Cu₂OSe [P4̄m2] by PBEsol → density of states within about 0.2 eV of the Fermi level 0.438 states/eV per atom, mean Fermi velocity 4.736 10⁵ m/s
Mo₂S₃Se [P2₁/m] by LDA (remark: doubtful: it includes the strain energy of another functional's geometry) → energy of formation -0.99 eV/atom
MoRu₃ [Pm3̄m] by MACE-MPA-0 (machine-learned potential) → bulk modulus 291 GPa
Cu₂InGaO₄ [P2/m] by PBEsol → bulk modulus 148 GPa
CoNiAl [P3m1] by EAM (force field) (remark: doubtful: it relaxed to a cell whose proportions differ from the given one's by over 8%) → lowest optical phonon at the zone centre (negative if imaginary) 103.2 cm⁻¹
CrMnSbO₆ [P4₂nm] by PBE+U → lattice constant a 4.598 Å, lattice constant c 9.153 Å
PtNi2Cu [P-6m2] by PET-OMat-S (machine-learned potential) → elastic constant C44 53.18 GPa, Poisson's ratio (Hill average) 0.333, longitudinal speed of sound in a polycrystal 4.832 km/s, transverse speed of sound in a polycrystal 2.417 km/s, elastic Debye temperature 347.4 K
lead difluoride (PbF₂) [P4₂/mnm], at 2.5 GPa by PBEsol (remark: doubtful) → lowest optical phonon at the zone centre (negative if imaginary) -43.15 cm⁻¹
Hf₂Ge [I4/mcm], +1.5% biaxial strain in the (100) plane by r²SCAN → lattice constant c 5.348 Å, density 12.20 g/cm³, mean distance to the nearest neighbour 2.776 Å, shortest distance from Ge to its first shell of neighbours 2.674 Å, longest distance from Ge to its first shell of neighbours 2.845 Å, strain normal to the (100) plane -0.866 %; vs experiment: unstrained Hf2Ge (CuAl2 type, I4/mcm): a = 6.574, c = 5.361 Å
Ru₉Rh [P6̄m2], -2% biaxial strain in the (0001) plane by PBEsol → volume 12.9 Å³/atom
zinc(II) selenide (ZnSe) [P4/nmm] by PBE+D3(BJ) → energy of formation -0.49 eV/atom; vs experiment: ZnSe (F-43m): formation enthalpy -159.1 kJ/mol (298 K)
PbZnSSe [P3m1], at 2 GPa by PBE → lattice constant a 4.060 Å, lattice constant c 23.29 Å, density 5.750 g/cm³, mean distance to the nearest neighbour 2.536 Å
InGaAl2N4 [I-4] by PBEsol → volume 11.8 Å³/atom
NbWTe₄ [Cm] by rev-vdW-DF2 → energy of formation -0.24 eV/atom
LiAgCl₂ [I4₁/amd] by rev-vdW-DF2 → hole mass (harmonic mean over directions) 0.618 m_e
BiSb₅Te₉, nanosheet, +0.5% uniaxial strain along a shortest lattice vector by PBE → electron affinity 4.43 eV